Calculated properties

rev-vdW-DF2 gives the reaction Ru(acac)2(CO)2* → Ru(acac)2(CO)* + CO* on Al-terminated RuAl(100) precovered with 1.9 acac per nm² (1.61 nm² cell, acac: acetylacetonate) a Ru–C distance in the transition state, breaking bond of 2.57 Å and a magnitude of the imaginary vibrational wavenumber at the saddle point, slab kept rigid of 132 cm-1.
rev-vdW-DF2 predicts that the reaction Ru(CH2CHCHCH2)(PhEt)* → Ru(PhEt)* + CH2CHCHCH2* on Ru(0001) precovered with 5.0 O per nm² (1.59 nm² cell, PhEt: ethylbenzene) (remark: the barrier may be far too high, as the path may not begin at the reactant's lowest pose; DFT didn't follow the whole path) has a Ru–C distance in the transition state, breaking bond of 3.28 Å, a magnitude of the imaginary vibrational wavenumber at the saddle point, slab kept rigid of 37 cm-1, a net charge on the adsorbate at the saddle point (Bader partitioning) of -0.12 e and a change in forward activation energy on including zero-point energy of -0.02 eV.